{"compound": "NdRu2P2(1 0 1) slab", "space_group": "No. 139", "system": "terminated by P over Ru", "method": "r2SCAN", "azimuthally averaged tensile surface stress [N/m]": 2.4}